Simulation summary

compound & symmetry & system & functional & remark & result \\
\hline
HfZrCS & P63mc & Br substituting for S, 1 in 8 & DFT (r2SCAN) & - & lattice constant a 3.410 Å; unit-cell parameter c 12.20 Å; average bond length at the dopant site (6 nearest neighbors) 2.777 Å; lattice volume change on a per-atom basis 1.173 % \\
B2 FeAl & - & platinum-for-iron substitution, with 25% platinum & DFT (r2SCAN) & doubtful: the cells may be in different spin or electronic states, so their differences needn't come from the stated change & lattice constant a 2.967 Å; average bond length at the dopant site (8 nearest neighbors) 2.569 Å; lattice volume change on a per-atom basis 12.81 % \\
K$_{5}$CuSb$_{2}$ & R-3m & - & DFT (r2SCAN) & - & lattice constant a 5.941 Å; unit-cell parameter c 28.10 Å \\
SnGeTe & P21/m & - & rVV10 & - & lattice constant a 4.522 Å; length of lattice vector b 4.369 Å; unit-cell parameter c 10.35 Å; crystal density 5.311 g/cm^3; mean nearest-neighbour distance 2.731 Å; Sn–neighbour distance averaged over the 4 closest atoms 2.780 Å \\
Zr$_{4}$Co$_{7}$Ge$_{6}$ & Im-3m & gallium-for-cobalt substitution (6-fold site), 1-in-14 replacement & DFT (r2SCAN) & - & lattice constant a 7.889 Å; average bond length at the dopant site (6 nearest neighbors) 2.628 Å; lattice volume change on a per-atom basis 2.446 % \\
K$_{3}$H$_{2}$F & Immm & - & hybrid DFT (HSE06) & - & lattice constant a 3.922 Å; length of lattice vector b 5.544 Å; unit-cell parameter c 11.80 Å; crystal density 1.790 g/cm^3; mean nearest-neighbour distance 2.744 Å; minimum nearest-neighbour distance 2.715 Å \\
Au$_{7}$Ag$_{2}$In$_{2}$ & C2/m & - & DFT (r2SCAN) & - & lattice constant a 9.191 Å; length of lattice vector b 9.812 Å; unit-cell parameter c 5.344 Å \\
SrZrGe$_{2}$O$_{7}$ & C2 & - & hybrid DFT (HSE06) & - & lattice constant a 7.194 Å; length of lattice vector b 8.920 Å; unit-cell parameter c 4.863 Å \\
Ir$_{2}$NiGe$_{4}$ & - & film with its surfaces parallel to the (001) planes, film thickness ~11 Å, plane indexed on the ordered lattice & DFT (PBEsol) & - & lattice constant a 3.568 Å; length of lattice vector b 11.57 Å; mean nearest-neighbour distance 2.382 Å; thickness d from the bottommost to the topmost atom 8.589 Å \\
CsKPb$_{2}$Bi$_{2}$ & Cm & - & DFT (r2SCAN) & doubtful: a label or description may not fit the structure that was computed & lattice constant a 12.23 Å \\
SrLaPSe & R3m & - & DFT (r2SCAN) & - & lattice constant a 4.362 Å; unit-cell parameter c 21.53 Å \\
La3Co2Sn7 & P2/m & Zn substituting for Co, 1 in 4 & DFT (PBEsol) & - & lattice constant a 4.601 Å; length of lattice vector b 4.580 Å; unit-cell parameter c 13.99 Å; average bond length at the dopant site (5 nearest neighbors) 2.656 Å; lattice volume change on a per-atom basis 1.681 % \\
HfAuN & I4/mmm & - & DFT (r2SCAN) & - & lattice constant a 3.861 Å; unit-cell parameter c 12.93 Å; crystal density 13.42 g/cm^3; mean nearest-neighbour distance 2.320 Å; minimum nearest-neighbour distance 2.115 Å \\
Ag$_{3}$PS$_{4}$ & Pmn2$_{1}$ & indium-for-silver substitution (site 1 of 2), 1-in-12 replacement & DFT (r2SCAN) & - & lattice constant a 8.328 Å; length of lattice vector b 6.622 Å; unit-cell parameter c 6.452 Å; average bond length at the dopant site (4 nearest neighbors) 3.023 Å; lattice volume change on a per-atom basis 3.583 % \\
Ba4Zn3 & R-3m & - & DFT (r2SCAN) & - & lattice constant a 5.783 Å; unit-cell parameter c 28.22 Å \\
nevskite (BiSe) & - & tantalum-for-bismuth substitution (site 1 of 3), 1-in-18 replacement & r2SCAN+D3(BJ) & - & lattice constant a 4.208 Å; unit-cell parameter c 23.14 Å; average bond length at the dopant site (6 nearest neighbors) 2.658 Å; lattice volume change on a per-atom basis -1.294 % \\